DFT results

Crystal & Method & γ$_{surf}$ [J m⁻²] \\
\hline
half-Heusler ZrRhSb (110) & r²SCAN & 1.7 \\